Calculated properties

crystal  symmetry  system  method  remark  result
NbAl₃ (niobium trialuminide)  I4/mmm, no. 139  solute Fe atoms, Δμi ≤ 0 and vacancy E_f ≥ 0 as the only bounds on the rich limits, no limits from other compounds  r²SCAN  this method missed its lab check  equilibrium activation energy for diffusion by the Al vacancy mechanism, relative to its most stable site (Nb-rich limit) 3.10 eV; Al-rich equilibrium activation enthalpy of diffusion via V_Al, with its most stable site as the zero of energy 5.14 eV
CuAl₂ (copper dialuminide)  I4/mcm, no. 140  solute Sb atoms, Δμi ≤ 0 and vacancy E_f ≥ 0 as the only bounds on the rich limits, no limits from other compounds  r²SCAN  this method missed its lab check; this route is in doubt  equilibrium activation energy for diffusion by the Al vacancy mechanism, relative to its most stable site (Cu-rich limit) 1.55 eV; Al-rich equilibrium activation enthalpy of diffusion via V_Al, with its most stable site as the zero of energy 1.79 eV
PtAl₂ (platinum dialuminide)  Fm-3m, no. 225  solute Si atoms, Δμi ≤ 0 and vacancy E_f ≥ 0 as the only bounds on the rich limits, no limits from other compounds  optB86b-vdW on r2SCAN geometries  the same calculation in r2SCAN missed its lab check  equilibrium activation energy for diffusion by the Al vacancy mechanism, relative to its most stable site (Pt-rich limit) 2.23 eV; Al-rich equilibrium activation enthalpy of diffusion via V_Al, with its most stable site as the zero of energy 4.73 eV
AuAl₂ (purple plague)  Fm-3m, no. 225  solute K atoms, Δμi ≤ 0 and vacancy E_f ≥ 0 as the only bounds on the rich limits, no limits from other compounds  optB86b-vdW on r2SCAN geometries  the same calculation in r2SCAN missed its lab check; may not be converged with the cell's size; this route is in doubt  equilibrium activation energy for diffusion by the Al vacancy mechanism, relative to its most stable site (Au-rich limit) 0.87 eV; Al-rich equilibrium activation enthalpy of diffusion via V_Al, with its most stable site as the zero of energy 1.53 eV